Computed values

trigonal TiNb2C3 (#164) was studied in r2SCAN+rVV10, where its magnetic moment equals 0.00 μ_B/atom.
Within DFT-r2SCAN, Sc2TaC2 (P-3m1) is found to have a magnetic moment of 0.00 μ_B/atom.
trigonal CeTh2S3 (#164) was studied in DFT-r2SCAN, where its magnetic moment equals 0.00 μ_B/atom.
tetragonal Ni5SnAs2 (#139) was studied in DFT-r2SCAN, where its magnetic moment equals 0.00 μ_B/atom.
Within DFT-HSE06, monoclinic Mg4Mo2O9 (#15) (remark: the magnetic order is undecided) is found to have a magnetic moment of 0.13 μ_B/atom.
orthorhombic BaZnIn (#62) was studied in DFT-r2SCAN, where its magnetic moment equals 0.00 μ_B/atom.
KTa2Se4 (Pm) was studied in r2SCAN+rVV10, where its magnetic moment equals 0.00 μ_B/atom.
Within DFT-HSE06, orthorhombic Sc2SeS2 (#71) is found to have a magnetic moment of 0.00 μ_B/atom.
Ba3Ge2Sb4 (P21/c) was studied in r2SCAN+rVV10, where its magnetic moment equals 0.00 μ_B/atom.
Within DFT-r2SCAN, MnCo2Ga4 (R-3m) is found to have a magnetic moment of 0.00 μ_B/atom.
chalcopyrite AgAlTe2 was studied in DFT-r2SCAN, where its magnetic moment equals 0.00 μ_B/atom.
kappa-phase Zr9Mo4O3 was studied in DFT-r2SCAN, where its magnetic moment equals 0.00 μ_B/atom.
orthorhombic Zr8Sn (#63) was studied in DFT-r2SCAN, where its magnetic moment equals 0.00 μ_B/atom.
Within DFT-r2SCAN, hexagonal TmIr3B2 (#191) (remark: 4f moments left out) is found to have a magnetic moment of 0.00 μ_B/atom.
Within DFT-r2SCAN, orthorhombic Ba5In2Sb6 (#55) is found to have a magnetic moment of 0.00 μ_B/atom.
Within DFT-r2SCAN, Fe3B4 (Immm) is found to have a magnetic moment of 0.00 μ_B/atom.